DFT results

vanadium silver carbide (V₂Ag₂C) (R3̄m, no. 166); HSE; elastic constant C33: 193.9 GPa; elastic constant C44: 32.42 GPa; Poisson's ratio νH in the Hill approximation: 0.309; longitudinal sound velocity vl (polycrystalline): 4.978 km s⁻¹; polycrystalline shear wave velocity: 2.615 km s⁻¹; Debye temperature ΘD from the average sound velocity: 364.0 K
magnesium lanthanum yttrium nitride (MgLa₂YN) (P4/mmm, no. 123); HSE; elastic constant C33: 40.44 GPa; elastic constant C44: 35.97 GPa; Poisson's ratio νH in the Hill approximation: 0.258; longitudinal sound velocity vl (polycrystalline): 3.975 km s⁻¹; polycrystalline shear wave velocity: 2.268 km s⁻¹; Debye temperature ΘD from the average sound velocity: 254.4 K
rubidium aluminum silicide (RbAlSi) (P6₃/mmc, no. 194); GGA-PBEsol; elastic constant C33: 45.47 GPa; elastic constant C44: 12.77 GPa; Poisson's ratio νH in the Hill approximation: 0.219; longitudinal sound velocity vl (polycrystalline): 4.951 km s⁻¹; polycrystalline shear wave velocity: 2.969 km s⁻¹; Debye temperature ΘD from the average sound velocity: 316.0 K
Pt9Al2Sn (P-3m1); HSE; elastic constant C33: 368.4 GPa; elastic constant C44: 82.30 GPa; Poisson's ratio νH in the Hill approximation: 0.338; longitudinal sound velocity vl (polycrystalline): 4.510 km s⁻¹; polycrystalline shear wave velocity: 2.231 km s⁻¹; Debye temperature ΘD from the average sound velocity: 301.5 K
Hf₂Co intermetallic (I4/mcm, no. 140); GGA-PBEsol; elastic constant C33: 217.8 GPa; elastic constant C44: 34.77 GPa; unscreened plasma energy averaged over polarisation directions: 3.253 eV; intraband plasma energy for polarisation parallel to the basal plane: 3.221 eV; free-carrier plasma energy in the c direction: 3.314 eV; ⟨ρλ⟩ (orientational average): 13.22 10⁻¹⁶ Ω m²
ZrTiPd2Cu2Al2 (P-4m2); GGA-PBEsol; elastic constant C33: 181.5 GPa; elastic constant C44: 71.14 GPa; Poisson's ratio νH in the Hill approximation: 0.376; longitudinal sound velocity vl (polycrystalline): 5.348 km s⁻¹; polycrystalline shear wave velocity: 2.384 km s⁻¹; Debye temperature ΘD from the average sound velocity: 326.2 K
Mg2ZrAu4Ge (P4/mmm); HSE; elastic constant C33: 140.0 GPa; elastic constant C44: 30.59 GPa; Poisson's ratio νH in the Hill approximation: 0.354; longitudinal sound velocity vl (polycrystalline): 3.477 km s⁻¹; polycrystalline shear wave velocity: 1.653 km s⁻¹; Debye temperature ΘD from the average sound velocity: 209.6 K
Zr₃In intermetallic (P6₃/mmc, no. 194); HSE; elastic constant C33: 203.8 GPa; elastic constant C44: 49.32 GPa; Poisson's ratio νH in the Hill approximation: 0.291; longitudinal sound velocity vl (polycrystalline): 4.832 km s⁻¹; polycrystalline shear wave velocity: 2.621 km s⁻¹; Debye temperature ΘD from the average sound velocity: 308.8 K
niobium zirconium tin selenide (NbZrSnSe₆) (R3, no. 146); rVV10; elastic constant C33: 37.15 GPa; elastic constant C44: 10.25 GPa; Poisson's ratio νH in the Hill approximation: 0.268
PbGe₂SSe₂ (P3̄m1, no. 164); GGA-PBEsol; elastic constant C33: 102.1 GPa; elastic constant C44: 61.78 GPa; Poisson's ratio νH in the Hill approximation: 0.230; longitudinal sound velocity vl (polycrystalline): 4.209 km s⁻¹; polycrystalline shear wave velocity: 2.493 km s⁻¹; Debye temperature ΘD from the average sound velocity: 290.3 K
scandium vanadium phosphide (Sc₃VP₄) (P3m1, no. 156); GGA-PBEsol; elastic constant C33: 217.5 GPa; elastic constant C44: 101.6 GPa; Poisson's ratio νH in the Hill approximation: 0.243; longitudinal sound velocity vl (polycrystalline): 7.523 km s⁻¹; polycrystalline shear wave velocity: 4.385 km s⁻¹; Debye temperature ΘD from the average sound velocity: 564.1 K
Ti₃C₂N (P3̄m1, no. 164); GGA-PBEsol; elastic constant C33: 549.5 GPa; elastic constant C44: 217.8 GPa; Poisson's ratio νH in the Hill approximation: 0.199; longitudinal sound velocity vl (polycrystalline): 10.37 km s⁻¹; polycrystalline shear wave velocity: 6.357 km s⁻¹; Debye temperature ΘD from the average sound velocity: 979.8 K
Zr₂PdAu₃Al₂ intermetallic (P3m1, no. 156); GGA-PBEsol; elastic constant C33: 272.6 GPa; elastic constant C44: 57.47 GPa; Poisson's ratio νH in the Hill approximation: 0.328; longitudinal sound velocity vl (polycrystalline): 4.649 km s⁻¹; polycrystalline shear wave velocity: 2.354 km s⁻¹; Debye temperature ΘD from the average sound velocity: 301.0 K
Pb2CaBiBr2Cl (P4/mmm); GGA-PBEsol; elastic constant C33: 73.62 GPa; elastic constant C44: 7.76 GPa; Poisson's ratio νH in the Hill approximation: 0.342; longitudinal sound velocity vl (polycrystalline): 2.854 km s⁻¹; polycrystalline shear wave velocity: 1.398 km s⁻¹; Debye temperature ΘD from the average sound velocity: 144.4 K
TiSn2Te6 (P-31m); rVV10 (remark: doubtful: it relaxed to a cell whose proportions differ from the given one's by over 8%); elastic constant C33: 46.51 GPa; elastic constant C44: 3.48 GPa; Poisson's ratio νH in the Hill approximation: 0.410
Pb2GeSn (P3m1); GGA-PBEsol; elastic constant C33: 61.67 GPa; elastic constant C44: 12.83 GPa; Poisson's ratio νH in the Hill approximation: 0.331; longitudinal sound velocity vl (polycrystalline): 2.796 km s⁻¹; polycrystalline shear wave velocity: 1.405 km s⁻¹; Debye temperature ΘD from the average sound velocity: 143.8 K